Simulation summary

a ferroelectric Pca2_1 Hf0.5Zr0.5O2(001) film sandwiched between Ti-terminated TiN(111) electrodes under short-circuit conditions (8 cation planes thick, ordered alloy, rock-salt TiN strained to fit the film, abrupt single-domain model, polarization counted from cubic fluorite, with 1/2 O added and 1/2 H added for each outermost cation at its top interface, polarized toward the top interface) was studied in PBEsol with a finer k-mesh on r2SCAN+rVV10 geometries (remark: not checked against measurements; the reference film became distorted at an interface; includes any change in the interface's reconstruction), where its interface hydroxylation energy per OH relative to the stoichiometric interface, from O2 and H2 at 0 K, uncorrected equals -5.84 eV per OH added.
a shorted capacitor of polar (Pca21) Hf0.5Zr0.5O2 (001) between O-ended IrO2(100) electrodes (8 cation planes thick, ordered alloy, rutile IrO2 strained to fit the film, abrupt single-domain model, polarization counted from cubic fluorite, with 1/2 O added and 1/2 H added for each outermost cation at its top interface, polarized away from the top interface) was studied in PBEsol on r2SCAN+rVV10 geometries (remark: not checked against measurements; the reference film became distorted at an interface; includes any change in the interface's reconstruction), where its interface hydroxylation energy per OH relative to the stoichiometric interface, from O2 and H2 at 0 K, uncorrected equals -0.85 eV per OH added.
the Mo/o-HfO2/Mo stack in short circuit ((001)-oriented Pca2_1 film, (110)-oriented metal) (8 cation planes thick, bcc Mo strained to fit the film, abrupt single-domain model, polarization counted from cubic fluorite, with 1/2 O added and 1/2 H added for each outermost cation at its top interface, polarized away from the top interface) was studied in PBEsol on r2SCAN+rVV10 geometries (remark: not checked against measurements; includes any change in the interface's reconstruction), where its interface hydroxylation energy per OH relative to the stoichiometric interface, from O2 and H2 at 0 K, uncorrected equals -4.44 eV per OH added.
ferroelectric orthorhombic (Pca2_1) Hf0.5Zr0.5O2(111) sandwiched between short-circuited Pt(111) electrodes (6 cation planes thick, ordered alloy, fcc Pt strained to fit the film, abrupt single-domain model, polarization counted from cubic fluorite, with 1/2 O added and 1/2 H added for each outermost cation at its top interface, polarized away from the top interface) was studied in PBEsol on r2SCAN+rVV10 geometries (remark: not checked against measurements; an electrode reconstructed; an electrode reconstructed in the reference capacitor; includes any change in the interface's reconstruction), where its interface hydroxylation energy per OH relative to the stoichiometric interface, from O2 and H2 at 0 K, uncorrected equals -1.97 eV per OH added.
Within r2SCAN+rVV10, the Mo/o-ZrO2/Mo stack in short circuit ((001)-oriented Pca2_1 film, (110)-oriented metal) (8 cation planes thick, bcc Mo strained to fit the film, abrupt single-domain model, polarization counted from cubic fluorite, with 1/2 O added and 1/2 H added for each outermost cation at its top interface, polarized away from the top interface) (remark: not checked against measurements; includes any change in the interface's reconstruction) is found to have an interface hydroxylation energy per OH relative to the stoichiometric interface, from O2 and H2 at 0 K, uncorrected of -4.62 eV per OH added.
Within RPBE on r2SCAN+rVV10 geometries, a polar Pca2_1 Hf0.5Zr0.5O2(001) slab between two RuAl(110) electrodes held at the same potential (8 cation planes thick, ordered alloy, CsCl-type RuAl strained to fit the film, abrupt single-domain model, polarization counted from cubic fluorite, with 1/2 O added and 1/2 H added for each outermost cation at its top interface, polarized away from the top interface) (remark: not checked against measurements; includes any change in the interface's reconstruction) is found to have an interface hydroxylation energy per OH relative to the stoichiometric interface, from O2 and H2 at 0 K, uncorrected of -2.98 eV per OH added.